Calculations on VCd₃Ga₃ (space group R3̄m) with HSEsol yield an atomic volume of 18.2 A^3/atom.
With GGA-PBEsol, we obtain for MoCuAl₄ (space group P4/mmm) an atomic volume of 16.9 A^3/atom.
Calculations on ScNiAlN (space group P4/nmm) with SevenNet-0 (machine-learned potential) (remark: doubtful: it relaxed to a cell whose proportions differ from the given one's by over 8%) yield an atomic volume of 13.1 A^3/atom.
With DFT-LDA, we obtain for BiSbTe₃ (space group P2₁/m) an atomic volume of 32.4 A^3/atom.
With EAM (force field), we obtain for Pd₆Au₂Ag (space group C2/m) an atomic volume of 15.4 A^3/atom.
Calculations on Mg3Ga (space group Fmmm) with GGA-PBEsol yield an atomic volume of 20.2 A^3/atom.
Calculations on Bi₂S₂Se (space group Immm) with r²SCAN yield an atomic volume of 30.1 A^3/atom.
Calculations on ScFe₄As₂ (space group P4₂/mnm) with CHGNet 0.3.0 (machine-learned potential) yield an atomic volume of 13.8 A^3/atom.